{"compound": "Y2NiRhB2N2", "space_group": "P-4m2", "method": "r2SCAN meta-GGA", "mean Bader charge (Y) [e]": 1.93, "mean Bader charge (Ni) [e]": -0.15, "mean Bader charge (Rh) [e]": -0.65, "mean Bader charge (B) [e]": 0.61, "mean Bader charge (N) [e]": -2.13}
{"compound": "CuAu8In2", "space_group": "No. 12", "method": "r2SCAN meta-GGA", "mean Bader charge (Cu) [e]": 0.36, "mean Bader charge (Au) [e]": -0.28, "mean Bader charge (In) [e]": 0.94}